Compound	Case	Theory	Remark	Result
Ru(CH3C(O)CHC(CH2)O)(acac)2 adsorbed on Ru(10-15)	acac: acetylacetonate	RPBE//rev-vdW-DF2	the same calculation in rev-vdW-DF2 missed its lab check	formation energy (against Ru(s), CH4(g), H2O(g) and H2(g)) 18.87 eV
CH2NH2 on Si-terminated hexagonal MoSi2(10-11)	-	rev-vdW-DF2	this method missed its lab check; the surface itself rearranges	formation energy (against CH4(g), NH3(g) and H2(g)) 0.27 eV
F at an interstitial site in amorphous In-Ga-Zn oxide (In:Ga:Zn = 1:1:4 at. ratio)	mean across sites, E_F at CBM, reservoir ½F2	DD-PBE0	a learned potential made the glass; not checked against measurements	formation energy (charge -1) -3.53 eV
SiH3SiH2 adsorbed on the Rh(111) surface precovered with 9.9 × 10^14 Si atoms/cm²	periodic surface cell of 1.01 square nanometres	optB88-vdW//rev-vdW-DF2	the same calculation in rev-vdW-DF2 missed its lab check on clean surfaces	formation energy (against SiH4(g) and H2(g)) -0.89 eV
an interstitial N2 molecule in amorphous In-Zn oxide (In:Zn = 2:1)	at a site beside a void where it rests at charge 0 as an N2 molecule, with N bonded to Zn at 2.32 Å, and N bonded to no metal, Fermi level at the conduction band minimum, against N2 gas	HISS	a learned potential made the glass; not checked against measurements; without dispersion; one site in one model	formation energy (charge 0) 1.33 eV
H at an interstitial site in amorphous In-Ga-Zn oxide (In:Ga:Zn = 2:1:2 at. ratio)	mean across sites, E_F at CBM, reservoir ½H2	HISS	a learned potential made the glass; not checked against measurements; some of its traps are shallow in r2SCAN, and may ionise in a larger cell	formation energy (charge -1) 0.38 eV
an interstitial N2 molecule in amorphous In-Ga-Zn oxide (In:Ga:Zn = 1:2:1)	at a site beside a void where it rests at charge 0 as an N2 molecule, with N bonded to no metal, and N bonded to no metal, Fermi level at the conduction band minimum, against N2 gas	HISS	a learned potential made the glass; not checked against measurements; without dispersion; one site in one model; includes a lasting rearrangement of the glass	formation energy (charge 0) 1.16 eV
cyclo[CCH2CH2CHCCHCH2CH](ads) on Ir(111)	-	r2SCAN+rVV10//rev-vdW-DF2	the same calculation in rev-vdW-DF2 missed its lab check	formation energy (against CH4(g) and H2(g)) 7.07 eV
near-interface V_N in a pseudomorphic Al0.25Ga0.75N/GaN(0001) heterostructure	6.0 Å into the Al0.25Ga0.75N from interface 1, the Ga face, (0001), of GaN against Al0.25Ga0.75N, at a site bonded to 1 Al + 3 Ga, Fermi level at the VBM of GaN, against N2 molecules	hybrid DFT (HSE06)	one site in one model; not checked against measurements	formation energy (charge +3) 0.10 eV; formation energy (charge +2) 0.84 eV; formation energy (charge +1) 1.35 eV; formation energy (charge 0) 4.61 eV; formation energy (charge -1) 8.03 eV
Ni(CH2CHCH2)Cp adsorbed on Ni-terminated δ-Ni2Si(100) (axes b < a < c)	-	rev-vdW-DF2	this method missed its lab check	formation energy (against Ni(CH2CHCH2)Cp(g)) -3.25 eV; formation energy (against Ni(s), CH4(g) and H2(g)) 6.55 eV
N_O defect in amorphous InGaZnO4	oxygen position formerly bound to gallium (1.83 Å) and zinc (1.93, 1.96 Å), electron chemical potential at the CBM, atomic references ½N2 and ½O2	DFT (r2SCAN)	a learned potential made the glass; not checked against measurements, and a related check on crystals missed; one site in one model; includes a lasting rearrangement of the glass	formation energy (charge +1) 5.52 eV
ring-C6 adsorbed on Si-terminated PtSi(011) (axes b < a < c)	ring-C6: a ring of bare carbon atoms	rev-vdW-DF2	this method missed its lab check	formation energy (against CH4(g) and H2(g)) 12.93 eV
Mo(HF)(NH)F2 adsorbed on Mo/N-terminated β-Mo2N(001)	-	optB88-vdW//rev-vdW-DF2	the same calculation in rev-vdW-DF2 missed its lab check; some starts fell apart, so it may be short-lived	formation energy (against Mo(s), HF(g), NH3(g) and H2(g)) -3.20 eV
substitutional Y on an Al site near the amorphous Al2O3/amorphous In3GaZn2O8 interface	0.5 Å into the amorphous In3GaZn2O8 from interface 1, at a site bonded to 5 O, Fermi level at the VBM of amorphous In3GaZn2O8, against hcp Y and fcc Al	hybrid DFT (HSE06)	one site in one model; a hybrid's energy for a metal is a doubtful reference; not checked against measurements	formation energy (charge 0) -0.53 eV
Co(0001) with adsorbed Co(CH3)Cl	-	r2SCAN+rVV10//rev-vdW-DF2	the same calculation in rev-vdW-DF2 missed its lab check	formation energy (against Co(s), CH4(g), HCl(g) and H2(g)) -0.33 eV
O at an interstitial site in amorphous In-Ga-Zn oxide (In:Ga:Zn = 2:1:3 at. ratio)	at a site where it rests at charge 0 as a peroxide ion, with O bonded to Ga at 1.91 Å, In at 2.38 Å, and O bonded to Zn at 2.01 Å, Zn at 2.02 Å, Zn at 2.15 Å, Fermi level at the conduction band minimum, against ½O2	HISS	a learned potential made the glass; not checked against measurements, and a related check on crystals missed; a single hole may be bound too weakly; one site in one model; includes a lasting rearrangement of the glass	formation energy (charge -1) 0.43 eV